Calculated properties

- Fr2CrBr4 (I4/mmm): r²SCAN+U+rVV10 Drude plasma energy ħΩ_p 1.43 eV, v_F,rms 5.37 ×10⁵ m/s, product of electrical resistivity ρ and carrier mean free path λ 132 ×10⁻¹⁶ Ω m², lowest Drude plasma frequency 0.14 eV, ħω_p (max) 1.75 eV, ρλ along the most favorable axis 88.7 ×10⁻¹⁶ Ω m²
- Ni3AuAs8 (R-3): r²SCAN Drude plasma energy ħΩ_p 3.24 eV, v_F,rms 4.85 ×10⁵ m/s, product of electrical resistivity ρ and carrier mean free path λ 23.5 ×10⁻¹⁶ Ω m², lowest Drude plasma frequency 3.23 eV, ħω_p (max) 3.24 eV, ρλ along the most favorable axis 23.4 ×10⁻¹⁶ Ω m²
- ZrAl5 (Cmmm): r²SCAN Drude plasma energy ħΩ_p 5.32 eV, v_F,rms 5.76 ×10⁵ m/s, product of electrical resistivity ρ and carrier mean free path λ 10.9 ×10⁻¹⁶ Ω m², lowest Drude plasma frequency 4.43 eV, ħω_p (max) 6.04 eV, ρλ along the most favorable axis 8.84 ×10⁻¹⁶ Ω m²
- Mg4NiPd3 (R-3m): r²SCAN Drude plasma energy ħΩ_p 6.64 eV, v_F,rms 7.45 ×10⁵ m/s, product of electrical resistivity ρ and carrier mean free path λ 8.80 ×10⁻¹⁶ Ω m², lowest Drude plasma frequency 6.62 eV, ħω_p (max) 6.65 eV, ρλ along the most favorable axis 8.74 ×10⁻¹⁶ Ω m²
- Y7BCl12 (R-3): r²SCAN+rVV10 Drude plasma energy ħΩ_p 0.97 eV, v_F,rms 1.90 ×10⁵ m/s, product of electrical resistivity ρ and carrier mean free path λ 114 ×10⁻¹⁶ Ω m², lowest Drude plasma frequency 0.66 eV, ħω_p (max) 1.40 eV, ρλ along the most favorable axis 61.4 ×10⁻¹⁶ Ω m²
- Ag3Au8In2 (Cmmm): r²SCAN Drude plasma energy ħΩ_p 6.18 eV, v_F,rms 9.96 ×10⁵ m/s, product of electrical resistivity ρ and carrier mean free path λ 14.0 ×10⁻¹⁶ Ω m², lowest Drude plasma frequency 5.90 eV, ħω_p (max) 6.41 eV, ρλ along the most favorable axis 13.3 ×10⁻¹⁶ Ω m²
- SrZnSn (P63/mmc): r²SCAN Drude plasma energy ħΩ_p 1.24 eV, v_F,rms 3.34 ×10⁵ m/s, product of electrical resistivity ρ and carrier mean free path λ 144 ×10⁻¹⁶ Ω m², lowest Drude plasma frequency 0.83 eV, ħω_p (max) 1.40 eV, ρλ along the most favorable axis 127 ×10⁻¹⁶ Ω m²
- Ag3Ni2RhO6 (C2/m): r²SCAN+U Drude plasma energy ħΩ_p 1.73 eV, v_F,rms 1.97 ×10⁵ m/s, product of electrical resistivity ρ and carrier mean free path λ 34.9 ×10⁻¹⁶ Ω m², lowest Drude plasma frequency 1.42 eV, ħω_p (max) 1.86 eV, ρλ along the most favorable axis 30.3 ×10⁻¹⁶ Ω m²
- Ba2ScSnSe5 (Cmc21): r²SCAN+rVV10 Drude plasma energy ħΩ_p 1.82 eV, v_F,rms 3.11 ×10⁵ m/s, product of electrical resistivity ρ and carrier mean free path λ 51.5 ×10⁻¹⁶ Ω m², lowest Drude plasma frequency 0.24 eV, ħω_p (max) 2.47 eV, ρλ along the most favorable axis 30.2 ×10⁻¹⁶ Ω m²
- LaRh2Si2 (I4/mmm): r²SCAN Drude plasma energy ħΩ_p 4.06 eV, v_F,rms 4.70 ×10⁵ m/s, product of electrical resistivity ρ and carrier mean free path λ 15.8 ×10⁻¹⁶ Ω m², lowest Drude plasma frequency 3.45 eV, ħω_p (max) 5.07 eV, ρλ along the most favorable axis 11.0 ×10⁻¹⁶ Ω m²
- Sr3Zn2Al9 (Immm): r²SCAN Drude plasma energy ħΩ_p 4.08 eV, v_F,rms 6.27 ×10⁵ m/s, product of electrical resistivity ρ and carrier mean free path λ 19.7 ×10⁻¹⁶ Ω m², lowest Drude plasma frequency 3.90 eV, ħω_p (max) 4.34 eV, ρλ along the most favorable axis 17.6 ×10⁻¹⁶ Ω m²
- Rb3Tl3As2 (Cmcm): r²SCAN+rVV10 Drude plasma energy ħΩ_p 0.97 eV, v_F,rms 2.14 ×10⁵ m/s, product of electrical resistivity ρ and carrier mean free path λ 131 ×10⁻¹⁶ Ω m², lowest Drude plasma frequency 0.64 eV, ħω_p (max) 1.24 eV, ρλ along the most favorable axis 97.5 ×10⁻¹⁶ Ω m²
- Mn3NiIr4 (Pmmm): r²SCAN Drude plasma energy ħΩ_p 4.40 eV, v_F,rms 4.12 ×10⁵ m/s, product of electrical resistivity ρ and carrier mean free path λ 11.9 ×10⁻¹⁶ Ω m², lowest Drude plasma frequency 3.89 eV, ħω_p (max) 4.95 eV, ρλ along the most favorable axis 9.65 ×10⁻¹⁶ Ω m²
- YMgIr (Pnma): r²SCAN Drude plasma energy ħΩ_p 3.58 eV, v_F,rms 4.97 ×10⁵ m/s, product of electrical resistivity ρ and carrier mean free path λ 21.1 ×10⁻¹⁶ Ω m², lowest Drude plasma frequency 3.41 eV, ħω_p (max) 3.84 eV, ρλ along the most favorable axis 16.5 ×10⁻¹⁶ Ω m²
- U6Mn (I4/mcm): r²SCAN Drude plasma energy ħΩ_p 2.41 eV, v_F,rms 1.52 ×10⁵ m/s, product of electrical resistivity ρ and carrier mean free path λ 14.6 ×10⁻¹⁶ Ω m², lowest Drude plasma frequency 2.14 eV, ħω_p (max) 2.86 eV, ρλ along the most favorable axis 11.1 ×10⁻¹⁶ Ω m²
- Y3In2Ga2 (C2/m): r²SCAN Drude plasma energy ħΩ_p 3.47 eV, v_F,rms 4.23 ×10⁵ m/s, product of electrical resistivity ρ and carrier mean free path λ 18.8 ×10⁻¹⁶ Ω m², lowest Drude plasma frequency 2.73 eV, ħω_p (max) 4.01 eV, ρλ along the most favorable axis 15.2 ×10⁻¹⁶ Ω m²
- MgRh4In3 (I4/mmm): r²SCAN Drude plasma energy ħΩ_p 4.60 eV, v_F,rms 9.20 ×10⁵ m/s, product of electrical resistivity ρ and carrier mean free path λ 22.9 ×10⁻¹⁶ Ω m², lowest Drude plasma frequency 4.42 eV, ħω_p (max) 4.69 eV, ρλ along the most favorable axis 22.1 ×10⁻¹⁶ Ω m²
- Mg18Al11 (Cm): r²SCAN Drude plasma energy ħΩ_p 4.32 eV, v_F,rms 6.67 ×10⁵ m/s, product of electrical resistivity ρ and carrier mean free path λ 19.1 ×10⁻¹⁶ Ω m², lowest Drude plasma frequency 4.22 eV, ħω_p (max) 4.41 eV, ρλ along the most favorable axis 18.5 ×10⁻¹⁶ Ω m²
- Rh3PtGa2 (Pmc21): r²SCAN Drude plasma energy ħΩ_p 2.71 eV, v_F,rms 2.47 ×10⁵ m/s, product of electrical resistivity ρ and carrier mean free path λ 17.9 ×10⁻¹⁶ Ω m², lowest Drude plasma frequency 2.39 eV, ħω_p (max) 3.04 eV, ρλ along the most favorable axis 14.4 ×10⁻¹⁶ Ω m²
- V9Mn2 (C2/m): r²SCAN Drude plasma energy ħΩ_p 4.79 eV, v_F,rms 3.26 ×10⁵ m/s, product of electrical resistivity ρ and carrier mean free path λ 7.90 ×10⁻¹⁶ Ω m², lowest Drude plasma frequency 4.45 eV, ħω_p (max) 5.04 eV, ρλ along the most favorable axis 7.05 ×10⁻¹⁶ Ω m²
- Ba2CaPt7B2 (R-3m): r²SCAN Drude plasma energy ħΩ_p 2.85 eV, v_F,rms 5.45 ×10⁵ m/s, product of electrical resistivity ρ and carrier mean free path λ 34.6 ×10⁻¹⁶ Ω m², lowest Drude plasma frequency 2.06 eV, ħω_p (max) 3.99 eV, ρλ along the most favorable axis 18.9 ×10⁻¹⁶ Ω m²
- Sr3Zn3Al8 (Immm): r²SCAN Drude plasma energy ħΩ_p 3.94 eV, v_F,rms 5.93 ×10⁵ m/s, product of electrical resistivity ρ and carrier mean free path λ 19.9 ×10⁻¹⁶ Ω m², lowest Drude plasma frequency 3.59 eV, ħω_p (max) 4.27 eV, ρλ along the most favorable axis 17.1 ×10⁻¹⁶ Ω m²
- ScAl2Ge (P4/mmm): r²SCAN Drude plasma energy ħΩ_p 6.36 eV, v_F,rms 8.69 ×10⁵ m/s, product of electrical resistivity ρ and carrier mean free path λ 11.5 ×10⁻¹⁶ Ω m², lowest Drude plasma frequency 6.19 eV, ħω_p (max) 6.70 eV, ρλ along the most favorable axis 10.3 ×10⁻¹⁶ Ω m²
- Sc2AgZn2 (P4/mbm): r²SCAN Drude plasma energy ħΩ_p 4.13 eV, v_F,rms 3.96 ×10⁵ m/s, product of electrical resistivity ρ and carrier mean free path λ 12.0 ×10⁻¹⁶ Ω m², lowest Drude plasma frequency 3.32 eV, ħω_p (max) 5.39 eV, ρλ along the most favorable axis 6.57 ×10⁻¹⁶ Ω m²